Simulation summary

## Gd2CN2O2 [P-3m1], +1.5% biaxial strain in the (0001) plane
DFT (PBEsol) results
magnetic moment: 2.00 μB per atom

## triclinic Ca2AlCrF10 [P-1, #2], P = 6 GPa
AM05 results
magnetic moment: 0.21 μB per atom

## LuFe2CoC [P4/mmm]
r2SCAN meta-GGA results
remark: doubtful: two programs disagree under PBEsol
magnetic moment: 1.16 μB per atom

## tetragonal Co2FePtNi2 [P4mm, #99]
DFT-LDA results
magnetic moment: 1.27 μB per atom

## rhombohedral NiCu2Mn2O6 [R3, #146]
r2SCAN meta-GGA results
magnetic moment: 0.18 μB per atom

## rhombohedral CsReF6 [R-3m, #166]
DFT (PBEsol) results
magnetic moment: 0.25 μB per atom

## cubic VMnFe4 [F-43m, #216], lattice parameters set to VMoFe4 values
BEEF-vdW results
remark: doubtful
magnetic moment: 1.71 μB per atom

## tetragonal Fe3Ni5 [P4/mmm, #123], P = 6 GPa
DFT (PBEsol) results
magnetic moment: 1.29 μB per atom

## monoclinic Hf2FeCo6 [C2/m, #12]
WC results
magnetic moment: 0.89 μB per atom

## tetragonal Pr2Fe2O3Se2 [I4/mmm, #139], +1.5% biaxial strain parallel to (001)
PBEsol+SOC results
magnetic moment: 1.18 μB per atom

## hexagonal MoClI3 [P6_3mc, #186], lattice parameters set to HfClI3 values
r2SCAN+D3(BJ) results
magnetic moment: 0.40 μB per atom

## rhombohedral MnTeS2 [R-3m, #166], +2% biaxial strain parallel to (0001)
DFT (PBEsol) results
magnetic moment: 0.53 μB per atom

## orthorhombic Cs2CrO3 [Cmce, #64]
r2SCAN meta-GGA results
magnetic moment: 0.00 μB per atom

## UCo2Ge2 [I4/mmm]
DFT-LDA results
magnetic moment: 0.46 μB per atom

## cubic Re7Fe [Fm-3m, #225], lattice parameters set to Mn7Fe values
LDA (VWN) results
magnetic moment: 0.00 μB per atom

## tetragonal CrPt6Al [P4/mmm, #123]
DFT (PBEsol) results
magnetic moment: 0.31 μB per atom